compound, case, functional, remark, result
a free-standing (-101) film of 8 cation layers cut from monoclinic (P21/c) ZrO2, with 3 NH3 taken up on each face per 35 Å² cell, one-shot HSE06 on r2SCAN+rVV10 orbitals and geometries, not checked against measurements, "surface energy (mean of both faces, relative to the crystal and free NH3 at 0 K) 0.36 J m⁻²; total energy referenced to the bulk monoclinic (P21/c) crystal and isolated NH3 molecules at T = 0 K 98.9 meV per cation; total-energy change on adsorption per NH3 added to the pristine slab (negative if stabilizing) -0.743 eV"
unsupported 8-cation-layer HfO2 (100) slab cleaved from the tetragonal P42/nmc phase, "HF adsorbed on both surfaces at 1 per 37 Å² each, indexed to lattice parameters 3.6, 3.6 and 5.2 Å", PBEsol on r2SCAN+rVV10 geometries, not checked against measurements; it may have no barrier to the lower form; only metastable, "surface energy (mean of both faces, relative to the crystal and free HF at 0 K) 0.44 J m⁻²; total energy referenced to the bulk monoclinic (P21/c) crystal and isolated HF molecules at T = 0 K 260.1 meV per cation"